Simulation summary

With TASK, we obtain for near-interface P_In in a HfO2/InP(001) stack with an In-terminated InP surface (3.6 Å into the InP from interface 1, the upper cation-terminated (001) face of InP against HfO2, at a site bonded to 4 P) (remark: one site in one model; includes a wider rearrangement of the stack; its depth differs with its charge; the same calculation in HSE06 missed its lab check) an effective correlation energy U (charge +1) of -0.24 eV.

With HSE06, we obtain for N_O in a-Ga2O3 (at an O site with original Ga–O bond lengths of 1.82, 1.91 and 1.95 Å) (remark: a learned potential made the glass; not checked against measurements, and a related check on crystals missed; a single hole may be bound too weakly; one site in one model) an effective correlation energy U of 0.38 eV.

With HISS, we obtain for O_i in a-In-Ga-Zn-O (In:Ga:Zn = 1:2:1) (peroxide configuration when the defect charge is 0, one O coordinated by two Ga (1.91, 2.11 Å), the other by Ga (1.95 Å) and Zn (2.03 Å)) (remark: a learned potential made the glass; not checked against measurements, and a related check on crystals missed; a single hole may be bound too weakly; one site in one model; includes a lasting rearrangement of the glass) an effective correlation energy U of -1.24 eV.

With TASK, we obtain for interstitial H near the SiO2/Si0.75Ge0.25(110) interface, with the Si0.75Ge0.25 strained to Si (on the a-SiO2 side, 5.2 Å from interface 2, bonds: 1 O at charge +1, 1 Si at charge -1) (remark: one site in one model; the same calculation in HSE06 missed its lab check) an effective correlation energy U (charge 0) of -0.81 eV.

Calculations on interstitial O in amorphous In2O3 (at a site where it rests at charge 0 as a peroxide ion, with O bonded to In at 2.16 Å, In at 2.22 Å, and O bonded to In at 2.11 Å, In at 2.33 Å, In at 2.53 Å) with r²SCAN (remark: a learned potential made the glass; not checked against measurements, and a related check on crystals missed; a single hole may be bound too weakly; one site in one model) yield an effective correlation energy U of -0.18 eV.

With HSE06, we obtain for interstitial O near the interface of amorphous HfO2 on amorphous InGaZn4O7 (3.3 Å into the amorphous InGaZn4O7 from interface 1, bonded to 1 O + 2 Zn at charge 0, bonded to 1 Hf + 3 Zn at charge -2) (remark: one site in one model; includes a wider rearrangement of the stack; the defect moves or rebonds away from this site; not converged with the cell's size; its depth differs with its charge; this method missed its lab check) an effective correlation energy U (charge -1) of -0.55 eV.

Calculations on a substitutional nitrogen impurity (N_O) in amorphous In-Ga-Zn-O of composition In:Ga:Zn = 4:2:3 (at an O site with original In–O bond lengths of 2.05, 2.10 and 2.11 Å) with HSE06 (remark: a learned potential made the glass; not checked against measurements, and a related check on crystals missed; a single hole may be bound too weakly; one site in one model) yield an effective correlation energy U of 0.97 eV.

With r²SCAN, we obtain for O_i in a-In-Ga-Zn-O (In:Ga:Zn = 5:1:3) (where the defect of charge 0 is a peroxide species, first O coordinated to Zn at 1.97 Å and In at 2.35 Å, second to In at 2.11 and 2.16 Å) (remark: a learned potential made the glass; not checked against measurements, and a related check on crystals missed; a single hole may be bound too weakly; one site in one model) an effective correlation energy U of 0.21 eV.

Calculations on a Ga dangling bond (backed by three As) near the interface of Al2O3 on In0.5Ga0.5As(110) (0.8 Å into the In0.5Ga0.5As from interface 2, the lower (110) face of In0.5Ga0.5As against Al2O3) with r²SCAN (remark: one site in one model; the same calculation in HSE06 failed its lab check on Si and SiC) yield an effective correlation energy U (charge 0) of 0.08 eV.

Calculations on an O vacancy near the interface of SiO2 on the polar faces of GaN (a-SiO2/GaN(000-1) N-face, interface 2, 2.7 Å into the a-SiO2, site bonded to 2 Si) with TASK (remark: one site in one model; not converged with the cell's size; the same calculation in HSE06 missed its lab check) yield an effective correlation energy U (charge +1) of -1.41 eV.

With HSE06 (relaxed in HSE06), we obtain for an interstitial O2 molecule in amorphous In-Ga-Zn oxide (In:Ga:Zn = 1:3:6) (adjacent to a void, where the charge 0 state is a triplet O2 molecule with no metal bound to either O) (remark: a learned potential made the glass; not checked against measurements, and a related check on crystals missed; one site in one model) an effective correlation energy U of -0.15 eV.

With r²SCAN, we obtain for N_O in amorphous Ga-Zn oxide (Ga:Zn = 1:2) (4-fold O site, pre-defect Zn–O distances 1.96/1.97/1.99/2.00 Å) (remark: a learned potential made the glass; not checked against measurements, and a related check on crystals missed; a single hole may be bound too weakly; one site in one model; the holes would rather be in the valence band) an effective correlation energy U of 1.26 eV.

With r²SCAN, we obtain for a Si vacancy near the SiO2-covered polar faces of 4H-SiC (interface 2: SiO2 on C-face 4H-SiC(000-1), depth in SiC: 3.8 Å, nearest neighbors of site: 4 C) (remark: one site in one model; the same calculation in HSE06 missed its lab check) an effective correlation energy U (charge -2) of 0.51 eV and an effective correlation energy U (charge -3) of 0.51 eV.

Calculations on interstitial H near the interface of HfO2/SiO2 on Si0.75Ge0.25(001) strained to Si (0.4 Å into the Si0.75Ge0.25 from interface 4, the lower (001) face of Si0.75Ge0.25 against SiO2, bonded to 2 Si at charge +1, bonded to 1 Si at charge -1) with HISS (remark: one site in one model; the same calculation in HSE06 missed its lab check) yield an effective correlation energy U (charge 0) of -0.51 eV.

Calculations on self-trapped holes (a peroxide at charge +2) in amorphous In-Ga-Zn oxide (In:Ga:Zn = 1:1:4) (on atoms within a few Å of an O site at the top of the valence band, originally bonded to Zn at 1.87 Å, Zn at 1.94 Å, Zn at 1.96 Å) with HISS (remark: a learned potential made the glass; not checked against measurements, and a related check on crystals missed; a single hole may be bound too weakly; one site in one model; a lower form of another sort isn't counted) yield an effective correlation energy U of -1.17 eV.

Calculations on N on O's site in amorphous In-Zn oxide (In:Zn = 5:1) (at an O site originally bonded to Zn at 2.04 Å, In at 2.27 Å, In at 2.32 Å, In at 2.43 Å, In at 2.53 Å) with DD-PBE0 (remark: a learned potential made the glass; not checked against measurements, and a related check on crystals missed; a single hole may be bound too weakly; one site in one model) yield an effective correlation energy U of -0.25 eV.